compound & case & method & remark & result \\
\hline
MoO2F2 adsorbed on Mo(110) precovered with 14.3 Al per nm² & 1.12 nm² cell & r²SCAN+rVV10//rev-vdW-DF2 & the same calculation in rev-vdW-DF2 missed its lab check on clean surfaces; an adsorbed state may be short-lived; it may split as it lands & E_ads (negative if bound) -4.06 eV; ΔΔE_ads vs. clean surface (positive = weaker binding) 0.48 eV \\
W(NtBu)2(NMe2)2 adsorbed on Si(111), with one Cl on each top Si atom & intact molecule, surface coverage 0.65 nm^-2 & rev-vdW-DF2//r²SCAN+rVV10 & not checked against measurements; the gap nearly closes, so it's sensitive to the cell and method & adsorption energy E_ads (negative = exothermic) -0.59 eV \\
RuF5 adsorbate on the Al termination of RuAl(100) with an existing C2H5 adlayer (4.7 C2H5 nm⁻²) & A = 1.07 nm² & RPBE//rev-vdW-DF2 & the same calculation in rev-vdW-DF2 missed its lab check on clean surfaces; the layer rearranges into a higher form than its reference, and a lower one may exist; it may split as it lands & E_ads (negative if bound) -5.87 eV; ΔΔE_ads vs. clean surface (positive = weaker binding) 1.90 eV \\
MeOH adsorbed on α-cristobalite SiO2(101) with 4.9 NH2 per nm² & coverage 0.61 per nm², intact & HSE06-D3//r²SCAN+rVV10 & not checked against measurements; the surface is metastable, as it has a lower form & adsorption energy E_ads (negative = exothermic) -0.59 eV \\
Ni(iPr-amd)2 adsorbed on Al/Ni-terminated NiAl(110) precovered with 8.5 H per nm² & 1.64 nm² cell, iPr-amd: N,N'-diisopropylacetamidinate & RPBE//rev-vdW-DF2 & the same calculation in rev-vdW-DF2 missed its lab check on clean surfaces & E_ads (negative if bound) 1.74 eV; ΔΔE_ads vs. clean surface (positive = weaker binding) 0.75 eV \\
aniline adsorbed on GaN(10-10), with one NH2 on each top Ga and one H on each top N & intact molecule, surface coverage 1.01 nm^-2 & HSE06-D3//r²SCAN+rVV10 & not checked against measurements & adsorption energy E_ads (negative = exothermic) -0.78 eV \\
N2O adsorbed on aminated monoclinic HfO2(001), with 3.8 bridging NH2 and 3.8 bridging OH per nm² & intact molecule, surface coverage 0.95 nm^-2 & ωB97M-V//r²SCAN+rVV10 & not checked against measurements; the surface is metastable, as it has a lower form & adsorption energy E_ads (negative = exothermic) -0.42 eV \\
WF6 adsorbed on As-S dimer-terminated GaAs(100)-(2×2) & intact molecule, surface coverage 0.78 nm^-2 & HSE06-D3//r²SCAN+rVV10 & not checked against measurements; the gap nearly closes, so it's sensitive to the cell and method & adsorption energy E_ads (negative = exothermic) -0.52 eV \\
HI adsorbed on Ru(0001) precovered with 2.9 tmm per nm² & 1.02 nm² cell, tmm: trimethylenemethane & optB88-vdW//rev-vdW-DF2 & the same calculation in rev-vdW-DF2 missed its lab check on clean surfaces & E_ads (negative if bound) -0.25 eV \\
WF6 adsorbed on Si-terminated tetragonal WSi2(112) precovered with 14.5 F per nm² & 1.24 nm² cell & rev-vdW-DF2 & this method missed its lab check on clean surfaces; the surface itself rearranges; the layer rearranges into a lower form than its reference; may include a further rebuilding of the surface & E_ads (negative if bound) -0.38 eV \\
adsorbed SiH3CH3 on NiSi(111) (mixed Ni/Si termination, CH3 precoverage 5.2 nm⁻²) & A = 1.16 nm² & rev-vdW-DF2 & this method missed its lab check on clean surfaces & E_ads (negative if bound) -0.27 eV; ΔΔE_ads vs. clean surface (positive = weaker binding) 0.11 eV \\
HNMe2 adsorbed on AlN(10-10), with one F on each top Al and one H on each top N & intact molecule, surface coverage 1.08 nm^-2 & RPBE-D3//r²SCAN+rVV10 & not checked against measurements & adsorption energy E_ads (negative = exothermic) -0.79 eV \\
XeF2 on hydroxyl-covered wurtzite ZnO(0001), bridging OH density 5.6 nm⁻² & intact molecule, surface coverage 0.92 nm^-2 & ωB97M-V//r²SCAN+rVV10 & not checked against measurements; the slab has an unscreened polarization field; at best metastable, as a reacted form is lower in r2SCAN+rVV10 & adsorption energy E_ads (negative = exothermic) -0.43 eV \\
Al(Me-amd)Cl2 adsorbed on Al/Cu-terminated η2-CuAl(001) (axes b < c < a) & Me-amd: N,N'-dimethylacetamidinate & RPBE//rev-vdW-DF2 & the same calculation in rev-vdW-DF2 missed its lab check & E_ads (negative if bound) -0.59 eV; energy of formation from Al(s), CH4(g), NH3(g), HCl(g) and H2(g) 1.42 eV \\